Computed values

## B2N2Se (space group P2)
r2SCAN results
crystal density: 2.33 g/cm^3
energy above the lowest-energy combination of other phases: 20 meV atom⁻¹
E_coh: 5.98 eV per atom

## CdBr2 (space group I41/amd, No. 141), non-spin-polarized
r²SCAN+rVV10 results
crystal density: 5.08 g/cm^3
E_coh: 2.41 eV per atom
observed: CdBr2 (R-3m): density = 5.19 g/cm³ (298 K), cohesive energy = 155 kcal/mol (total bonding energy per mole of formula units)

## ZnSnS (space group C2/m, No. 12)
r²SCAN+rVV10 results
crystal density: 5.30 g/cm^3
energy above the lowest-energy combination of other phases: 87 meV atom⁻¹
E_coh: 3.30 eV per atom
total DOS at the Fermi energy: 0.16 per eV per atom

## Pt2Se (space group P-4m2, No. 115)
r²SCAN+rVV10 results
crystal density: 13.18 g/cm^3
energy above the lowest-energy combination of other phases: 105 meV atom⁻¹
E_coh: 5.15 eV per atom
total DOS at the Fermi energy: 0.55 per eV per atom

## α-Zn2V2O7
r2SCAN results
crystal density: 3.95 g/cm^3
energy above the lowest-energy combination of other phases: -20 meV atom⁻¹
E_coh: 5.17 eV per atom

## Ba2CuN2 (space group I4/mmm, No. 139)
r2SCAN results
crystal density: 5.66 g/cm^3
E_coh: 3.98 eV per atom
total DOS at the Fermi energy: 0.304 per eV per atom

## Sr5As2S2 (space group Cmcm, No. 63)
r2SCAN results
crystal density: 4.09 g/cm^3
energy above the lowest-energy combination of other phases: 98 meV atom⁻¹
E_coh: 4.04 eV per atom

## NaTaWN4 (space group Pm)
r2SCAN results
crystal density: 7.89 g/cm^3
energy above the lowest-energy combination of other phases: 33 meV atom⁻¹
E_coh: 5.97 eV per atom

## Sc3Co3Ge2As (space group P-62m)
PBEsol results
crystal density: 6.70 g/cm^3
total DOS at the Fermi energy: 0.56 per eV per atom

## Ta3AgSi (space group Cm)
r2SCAN results
crystal density: 13.40 g/cm^3
energy above the lowest-energy combination of other phases: 103 meV atom⁻¹
E_coh: 6.56 eV per atom
total DOS at the Fermi energy: 0.55 per eV per atom

## PdGeS3 (space group C2/m, No. 12)
rev-vdW-DF2 results
crystal density: 4.24 g/cm^3
energy above the lowest-energy combination of other phases: -5 meV atom⁻¹
observed: PdGeS3 (monoclinic): density = 4.298 g/cm³ (X-ray density)

## (ClF6)(BF4) (space group P4/n)
r2SCAN results
crystal density: 2.64 g/cm^3
energy above the lowest-energy combination of other phases: -6 meV atom⁻¹
E_coh: 2.70 eV per atom

## RbCdInBi2 (space group Cmme, No. 67)
r2SCAN results
crystal density: 6.78 g/cm^3
energy above the lowest-energy combination of other phases: -7 meV atom⁻¹
E_coh: 2.06 eV per atom
total DOS at the Fermi energy: 0.27 per eV per atom

## CuMoO3 (space group P-1, No. 2)
r2SCAN results
crystal density: 5.99 g/cm^3
energy above the lowest-energy combination of other phases: 90 meV atom⁻¹
E_coh: 5.18 eV per atom

## YTi3N5 (space group Cm, No. 8)
r2SCAN results
crystal density: 4.79 g/cm^3
E_coh: 6.32 eV per atom

## CoInGaO4 (space group R3m, No. 160)
r²SCAN+U results
crystal density: 6.24 g/cm^3
energy above the lowest-energy combination of other phases: 10 meV atom⁻¹

## Zn3WO6 (space group C2/c, No. 15)
r2SCAN results
crystal density: 7.01 g/cm^3
energy above the lowest-energy combination of other phases: 56 meV atom⁻¹
E_coh: 4.83 eV per atom

## RuIr2O7 (space group C2/c, No. 15)
r²SCAN+rVV10 results
crystal density: 9.52 g/cm^3
energy above the lowest-energy combination of other phases: 47 meV atom⁻¹
E_coh: 5.11 eV per atom
total DOS at the Fermi energy: 0.32 per eV per atom

## Ru3S5F2 (space group Cmcm, No. 63)
r²SCAN+rVV10 results
crystal density: 5.34 g/cm^3
energy above the lowest-energy combination of other phases: 280 meV atom⁻¹
E_coh: 4.49 eV per atom

## TiGeRuO6 (space group P21/c)
r2SCAN results
crystal density: 5.79 g/cm^3
energy above the lowest-energy combination of other phases: 15 meV atom⁻¹
E_coh: 5.64 eV per atom

## NbGe2 (space group Fddd)
r2SCAN results
crystal density: 8.08 g/cm^3
E_coh: 5.02 eV per atom
total DOS at the Fermi energy: 0.337 per eV per atom
observed: NbGe2 (CrSi2 type, P6222): density = 8.2 g/cm³ (x-ray density)

## ordered Sn0.75Ge0.25Te (space group Pm, No. 6)
r²SCAN+rVV10 results
crystal density: 6.24 g/cm^3
energy above the lowest-energy combination of other phases: 32 meV atom⁻¹
E_coh: 3.26 eV per atom

## PbReO3 (space group Imma)
r2SCAN results
crystal density: 11.50 g/cm^3
energy above the lowest-energy combination of other phases: 107 meV atom⁻¹
E_coh: 5.16 eV per atom

## NaCa3Mn8Si8 (space group P4/mmm, No. 123)
r2SCAN results
crystal density: 3.81 g/cm^3
energy above the lowest-energy combination of other phases: 31 meV atom⁻¹
E_coh: 3.93 eV per atom
total DOS at the Fermi energy: 0.27 per eV per atom